HSE06 gives Fe3Pt4Cu (P4/mmm) an energy of formation of -0.46 eV per atom.
MACE-MPA-0 (machine-learned potential) predicts that KLaHf2O6 (P4/mmm) has an energy of formation of -3.45 eV per atom.
PBEsol gives Au5In (P4/mmm) an energy of formation of -0.06 eV per atom.
LDA predicts that NaLi2AgI4 (Aem2) (remark: doubtful: it includes the strain energy of another functional's geometry) has an energy of formation of -1.19 eV per atom.
r2SCAN predicts that Hg2Zn3S4Te (R3m) has an energy of formation of -0.56 eV per atom.
r2SCAN predicts that PdSiP2 (Ima2) has an energy of formation of -0.24 eV per atom.
HSE06 gives WAl12 (Im-3) (remark: doubtful: it includes the strain energy of another functional's geometry) an energy of formation of -0.10 eV per atom.
PET-OMat-S (machine-learned potential) gives Cu2SnS2Te (Imm2) an energy of formation of -0.25 eV per atom.
r2SCAN+SOC gives BaPdBi2 (Cmcm) (remark: doubtful: it includes the strain energy of another functional's geometry) an energy of formation of -0.74 eV per atom.
PBEsol gives FeRhCo2 (P4/mmm) an energy of formation of 0.05 eV per atom.
r2SCAN predicts that MgCdHg2Te4 (I-42m) has an energy of formation of -0.49 eV per atom.
PET-MAD-S 1.6 (machine-learned potential) gives Hg3Zn3S2Se4 (P3m1) an energy of formation of -0.54 eV per atom.